DFT-r2SCAN predicts that the TiTa$_{2}$Mo (010) surface [Immm] has a r2SCAN-calculated oxygen adsorption energy ΔE_O of -3.192 eV.

DFT-r2SCAN gives ScZr2Ga2 [P4/mbm] a maximum magnetic moment on an individual atom of 0.24 Bohr magnetons, a magnetisation μ$_{0M}$ of 0.12 T, an abs(P(E$_{F}$)) of 48 % and an energy of the lowest non-ferromagnetic order relative to the ferromagnetic state of 5 meV per magnetic atom.

DFT-r2SCAN gives marcasite-type MnSb$_{2}$ [Pnnm] a volume of 24.3 Å³/atom.

r²SCAN+U gives Rb$_{16}$MnFe$_{15}$F$_{48}$ [Fmmm] a maximum magnetic moment on an individual atom of 4.21 Bohr magnetons, a magnetisation μ$_{0M}$ of 0.01 T and an energy of the lowest non-ferromagnetic order relative to the ferromagnetic state of -33 meV per magnetic atom.

the study of adsorption in BEEF-vdW (on RPBE's structures) predicts that the Mo$_{2}$CoB$_{2}$ (112) surface [Immm] has a σ$_{BEEF}$-vdW(ΔE$_{ads}$(H)) of 0.08 eV, a BEEF-vdW uncertainty in the adsorption energy of CO of 0.16 eV and a standard deviation of E$_{ads}$(H) − E$_{ads}$(CO) over the BEEF-vdW ensemble of 0.09 eV.

r²SCAN+rVV10 gives HfGeSe3 [Pnma] a bulk modulus K of 26 GPa.

RPA, on RPBE's structures predicts that the PdCd$_{3}$ (112) surface [I4/mmm] (remark: relaxed again to a volume 8% larger than its try's) has an E$_{ads}$(H) from the RPA of 0.19 eV, a RPA adsorption energy of CO of -0.48 eV and a RPA adsorption energy of H relative to that of CO of 0.68 eV.

r²SCAN+rVV10 predicts that Ni6InTe2 [I4mm] (remark: the magnetic order is undecided) has a magnetization M of 0.00 Bohr magnetons per atom.

DFT-r2SCAN predicts that the ScIrAl (201) surface [Pnma] has a work function of 3.94 eV.

DFT-r2SCAN gives Ta$_{4}$N$_{5}$ [I4/m] a ρ$_{calc}$ of 13.12 g/cm³, an energy above the lowest-energy combination of other phases of 50 meV/atom, an E$_{coh}$ of 7.43 eV/atom and a total DOS at the Fermi energy of 0.16 per eV per atom.

DFT-r2SCAN gives Fe15Pt40As [P1] a maximum magnetic moment on an individual atom of 3.46 Bohr magnetons, a magnetisation μ$_{0M}$ of 0.89 T, an abs(P(E$_{F}$)) of 50 % and an energy of the lowest non-ferromagnetic order relative to the ferromagnetic state of 24 meV per magnetic atom.

DFT-r2SCAN gives NdRuGe [P4/nmm] an E$_{f}$ of -0.72 eV/atom.

DFT-r2SCAN predicts that chalcopyrite BeGeAs$_{2}$ has a clamped-ion permittivity ε$_{∞}$ computed with the r2SCAN functional of 11.14.

DFT-r2SCAN predicts that Ra$_{2}$As$_{2}$O$_{7}$ [P$\bar{1}$] has a hole polaron level depth (ε$_{pol}$ − E$_{VBM}$) of 2.31 eV and a STH binding energy of 1.034 eV.

DFT-r2SCAN gives the SrIrGa$_{3}$ (001) surface [I4mm] (remark: on the second side of (001), next to Ga and Sr) a r2SCAN energy of H$_{2}$ fragments coadsorbed on neighboring sites of -0.53 eV.

DFT-r2SCAN predicts that Ir$_{16}$ZnSi$_{15}$ [Cm] has an E$_{f}$ of -0.69 eV/atom.

DFT-r2SCAN predicts that Sc4AgZn3 [R-3m] has a bulk modulus K of 84 GPa.

DFT-r2SCAN gives YZr5N6 [C2/m] a crystal elongation from the Wulff construction of 1, a flatness of the equilibrium crystal habit of 1, a weighted surface energy γ̄ (Wulff shape) of 1.501 J/m^2 and a formation energy at a particle size of 5 nm of -1.765 eV/atom.

r²SCAN+rVV10 gives the BaAu$_{3}$In$_{3}$ (100) surface [Pmmn] a work function of 3.84 eV.

r²SCAN with spin-orbit coupling predicts that ordered MgSn$_{0.5}$Ge$_{0.5}$P$_{2}$ [I$\bar{4}$] has a r2SCAN VBM valley splitting of 0.000 meV.

DFT-r2SCAN predicts that the neutral magnesium vacancy in MgSnN$_{2}$ [Pna2$_{1}$] (Mg-rich conditions) has a formation enthalpy of 7.19 eV.

DFT-PBEsol gives the Co$_{7}$Pt (211) surface [Fm$\bar{3}$m] a specific surface energy of 2.70 J/m^2.

r²SCAN+U predicts that ScWO4 [Cmmm] has an average sound velocity v$_{m}$ of 4.17 km/s, a maximum sound velocity over all directions of 8.33 km/s, a minimum sound velocity over all directions of 2.50 km/s, an acoustic impedance Z (polycrystal) of 49.5 MRayl and an amorphous limit of the lattice thermal conductivity at 300 K from the Cahill model of 1.28 W/(m K).

DFT-HSE06 gives AgHg$_{2}$AlS$_{4}$ [I$\bar{4}$2m] a calculated band gap E$_{g}$ of 1.57 eV.